Computed values

PET-OMat-S (machine-learned potential) predicts that P substituting for C in Ti6GaC (R-3) (1 in 4) has a substitutional energy of 0.86 eV.
LDA predicts that Rh substituting for Si in chalcopyrite MgSiP2 (I-42d) (1 in 10) (remark: doubtful: it includes the strain energy of another functional's geometry) has a substitutional energy of 1.77 eV.